Calculated properties

Task: estimate the r2SCAN meta-GGA result for Zn substituting for In in bixbyite indium oxide (space group Ia-3) (indium site with C2 site symmetry, charge-neutral, 1 unpaired electron) (remark: sensitive to a small gap between the defect's levels).
Answer: on-site force constant of Zn (softest direction) 5.3 eV/Å², on-site force constant of Zn (intermediate direction) 9.0 eV/Å² and on-site force constant of Zn (stiffest direction) 9.6 eV/Å²

Task: estimate the r2SCAN meta-GGA result for interstitial Zn in β-Ga2O3 (space group C2/m) (charge +2).
Answer: on-site force constant of Zn (softest direction) 6.3 eV/Å², on-site force constant of Zn (intermediate direction) 15.9 eV/Å² and on-site force constant of Zn (stiffest direction) 23.2 eV/Å²

Task: estimate the DFT (PBEsol) result for interstitial Zn in zinc-blende GaSb (space group F-43m) (neutral) (remark: from a small supercell, whose images affect the defect strongly; the host's gap nearly or wholly closes in this functional).
Answer: on-site force constant of Zn (in any direction) 3.0 eV/Å²